First-principles data

When the reaction CH2N* → HCN* + H* on Si-terminated Mo3Si(110) precovered with 17.7 Si per nm² (1.35 nm² cell) is calculated with rev-vdW-DF2 (remark: this method missed its lab check on clean surfaces' barriers; the surface itself rearranges; the layer rearranges into a higher form than its reference, and a lower one may exist; the search may have missed a lower arrangement of the layer), the barrier height from the adsorbed reactant to the transition state is 1.49 eV.

When the surface reaction AlI₃(ads) → AlI₂(ads) + I(ads) on Al/Ni-terminated NiAl(110) initially covered with CH₂CHCH₂ at 3.2 per nm² (0.94 nm² cell) is calculated with RPBE//rev-vdW-DF2 (remark: the layer rearranges into a higher form than its reference, and a lower one may exist; the surface itself rearranges; the reactant is unbound in this method, so this means little), the barrier height from the adsorbed reactant to the transition state is 0.44 eV.

When the dissociation of adsorbed (CH₃)₂NNH₂ into adsorbed CH₃N(CH₂)NH₂ and H on C₆H₆-precovered Mo(110) (1.7 C₆H₆ per nm²) (1.75 nm² cell) is calculated with r²SCAN+rVV10//rev-vdW-DF2 (remark: the same calculation in rev-vdW-DF2 missed its lab check on clean surfaces' barriers), the barrier height from the adsorbed reactant to the transition state is 0.38 eV.

We ran RPBE//rev-vdW-DF2 on decomposition of adsorbed COH to adsorbed OH and adsorbed atomic carbon on the Rh(100) surface and found that its barrier height from the adsorbed reactant to the transition state is 1.18 eV.

When the bond scission step CoCl₂* → CoCl* + Cl* on the Co/Si-terminated (100) facet of CoSi at an initial coverage of 15.4 H* per nm² (1.17 nm² cell) is calculated with optB88-vdW//rev-vdW-DF2 (remark: the same calculation in rev-vdW-DF2 missed its lab check on clean surfaces' barriers; the barrier may be too high, as the path starts above the reactants' lowest state), the barrier height from the adsorbed reactant to the transition state is 0.89 eV, the ETS relative to the gas-phase reactant is -1.88 eV and the ΔΔE_TS (covered − clean, each vs. gas phase) is 1.34 eV.

We ran rev-vdW-DF2 on bond scission in Ni(CH₂CHCH₂)(CH₂CHCH)* to give Ni(CH₂CHCH₂)* and CH₂CHCH* on NiSi(010) with a mixed Ni–Si termination (axis convention b < a < c) (remark: this method missed its lab check) and found that its barrier height from the adsorbed reactant to the transition state is 0.60 eV.

When the elementary step Si₂H₆* → 2 SiH₃* over Ru(0001) in the presence of 1.9 coadsorbed acac ligands per nm² (1.59 nm² cell, acac: acetylacetonate) is calculated with r²SCAN+rVV10//rev-vdW-DF2 (remark: the same calculation in rev-vdW-DF2 missed its lab check on clean surfaces' barriers; an adsorbate has partly split; it may split as it lands; the barrier may be too high, as the path starts above the reactants' lowest state; an earlier saddle may be higher), the barrier height from the adsorbed reactant to the transition state is 0.97 eV.

We ran rev-vdW-DF2 on the reaction Al(C2H5)I* → Al(C2H5)* + I* on Al/Cu-terminated η2-CuAl(001) (axes b < c < a) (remark: this method missed its lab check; the saddle has no imaginary mode on a rigid slab) and found that its barrier height from the adsorbed reactant to the transition state is 0.22 eV.